Simulation summary

C5H11Cl2NO2PtS (space group P1)
functional: r2SCAN+rVV10
mean Bader charge (N): -1.05 e
mean Bader charge (H): 0.20 e
mean Bader charge (Pt): 0.51 e
mean Bader charge (C): 0.35 e
mean Bader charge (O): -1.24 e
mean Bader charge (S): 0.18 e

Cu(C4H4N2)(SCN) (space group P21)
functional: r2SCAN+rVV10
elastic constant (C11): 26.9 GPa
elastic constant (C12): 8.3 GPa
elastic constant (C13): 15.8 GPa
elastic constant (C22): 60.3 GPa
elastic constant (C23): 13.8 GPa
elastic constant (C33): 32.5 GPa

AuZr2Ge2 (space group P4/mbm, no. 127)
functional: r2SCAN
volume: 18.4 Å³ per atom

MnZnBi2O6 (space group P4mm, no. 99)
functional: r2SCAN+U
nearest neighbours (Mn–O): 1.77 Å
nearest neighbours (Zn–O): 1.88 Å
nearest neighbours (Bi–O): 2.32 Å

Al4AuSrGe2 (space group R-3m, no. 166)
functional: r2SCAN
quadrupole coupling size (Ge): 12.9 MHz
highest NQR line (Ge): 2.16 MHz

Pt3RhNi2 (space group P4/mmm, no. 123)
functional: r2SCAN
states at the Fermi level: 0.99 per eV per atom

layered double perovskite SnCuLa2O6
functional: r2SCAN+U
nearest neighbours (Cu–O): 1.97 Å
nearest neighbours (Sn–O): 2.04 Å
nearest neighbours (La–O): 2.35 Å

MnK6F12 (space group R-3, no. 148)
functional: r2SCAN+U
site moments (Mn): 2.52 μB

Na2Pa2ZrSe6 (space group C2/m)
functional: r2SCAN+rVV10
sizes of spin moments (with spin-orbit coupling, Pa): 0.96 μB
sizes of spin moments (with spin-orbit coupling, Zr): 0.61 μB

Ni2Ca3Si4 (space group C2/m, no. 12)
functional: r2SCAN
permittivity at 633 nm (ε1): 0.50
permittivity at 633 nm (ε2): 11

Ho3WB7 (space group Cmcm)
functional: r2SCAN
remark: metallic, and in good metals electrons carry most of the heat
bulk over shear modulus: 1.13
longitudinal sound speed: 6.44 km/s
transverse sound speed: 4.10 km/s
mean sound speed: 4.51 km/s
Debye temperature: 590 K
minimum lattice thermal conductivity: 1.6 W/(m K)

UCrSr2O6 (space group P2_1/c, no. 14)
functional: r2SCAN+U
largest spin moment within a sphere: 2.44 μB
mean spin splitting in the top 1 eV of filled states: 0.004 eV
mean spin splitting in the bottom 1 eV of empty states: 0.010 eV

Zn3Au2Pu (space group P6/mmm, no. 191)
functional: r2SCAN
magnetic moment: 0.99 μB per atom

ZrMnO4 (space group P2/c, no. 13)
functional: r2SCAN+U
mean spins with what they induce (Mn): 3 μB

Sn3SbTe2 (space group Immm, no. 71)
functional: r2SCAN+rVV10
absorption of a small sphere in water (400 to 700 nm): 7.9 μm²/μm³
absorption of a small sphere in water (700 to 1350 nm): 2.2 μm²/μm³

Cs4Y3ScSe8 (space group R-3m)
functional: r2SCAN+rVV10
electron effective mass: 0.61 electron masses